Within r2SCAN, ordered Cs1.5K0.5PdH2 (#38) is found to have a bulk modulus K of 15 GPa.
Within PET-OMat-S (machine-learned potential), TaMnNiRh (#119) is found to have a ΘD (elastic) of 343.6 K.
hexagonal CsNiF3 (P63/mmc) (no spin) was studied in r2SCAN+rVV10, where its relative energy E_rel (FM-initialized state taken as zero) equals 2135 meV per Ni atom.
Within HSE06+D3, CS14 (#166) (under an applied pressure of 0.5 GPa) is found to have a volumetric strain of -6.800 %.
Within PBEsol, perovskite RbCaH3 (+2.4% biaxial strain parallel to (001)) is found to have a strain energy per atom of 3.482 meV atom⁻¹ and a mean in-plane stress (negative in compression) of 1.354 GPa.
vacancy-ordered double perovskite Rb2SeBr6 (Fm-3m) (at 2 GPa) was studied in PBEsol, where its atomic volume equals 29 Å³ per atom.
When unstrained Pd2Si (P-62m) is measured, the band gap is 0 eV (a metal, no gap). Within r2SCAN, hexagonal Pd2Si (+2% biaxial strain parallel to (10-10)) is found to have a calculated band gap of 0.0 eV.
C2Si3 (#74) was studied in AM05, where its mean density of states in a window of roughly ±0.2 eV centred on EF equals 0.173 states/eV per atom.